Calculated properties

C vacancy near the nitrided SiO2/4H-SiC interfaces on both polar faces, 1.3 Å into the 4H-SiC from interface 1, the Si face, (0001), of 4H-SiC against nitrided SiO2, at a site bonded to 4 Si by HSE06 (remark: one site in one model; shallow levels aren't counted; the defect moves or rebonds away from this site) => stable charge with the Fermi level at the VBM of 4H-SiC 2 e, stable charge with the Fermi level at the CBM of 4H-SiC -2 e